First-principles data

ZrNiSi [#129], Pt_Ni center, 1/8 substitution by HSE06 => energy of substitution -0.64 eV
orthorhombic FeB4, Cu_Fe center, 1/8 substitution by r²SCAN+rVV10 => energy of substitution 2.76 eV
ZrPtSe2Te2 [#156], Bi_Se center (next to 3 Zr), 1/8 substitution by rev-vdW-DF2 (remark: doubtful: it includes the strain energy of another functional's geometry) => energy of substitution 1.98 eV
SiGe [#44], Sn_Ge center (next to 4 Si), 1/16 substitution by LDA (remark: doubtful: it includes the strain energy of another functional's geometry) => energy of substitution 0.46 eV